Simulation summary

reaction Ru(C2H5)Cp(CO)2* + O* → Ru(C2H5)Cp(CO)* + CO2* on Ru(0001) precovered with 5.0 O per nm², 1.59 nm² surface supercell
functional: harmonic transition-state theory on RPBE//rev-vdW-DF2
remark: the barrier may be too low, as DFT didn't follow the whole path; DFT didn't follow the whole path; may be too fast, as any rise to the separated fragments isn't counted
log10 of the forward rate constant in s⁻¹ (200 °C, per site at unit coverages): -3.6
log10 of the forward rate constant in s⁻¹ (300 °C, per site at unit coverages): -0.8
log10 of the forward rate constant in s⁻¹ (400 °C, per site at unit coverages): 1.1

dissociation of adsorbed Ti(CH3) into Ti(CH2)* and H* on Si-terminated C54 TiSi2(111)
functional: harmonic transition-state theory on rev-vdW-DF2
remark: this method missed its lab check on barriers; the barrier may be too low, as DFT didn't follow the whole path
log10 of the forward rate constant in s⁻¹ (200 °C): -0.4
log10 of the forward rate constant in s⁻¹ (300 °C): 1.6
log10 of the forward rate constant in s⁻¹ (400 °C): 3.0
log10 of the backward rate constant in s⁻¹ (300 °C, per site at unit coverages): 4.6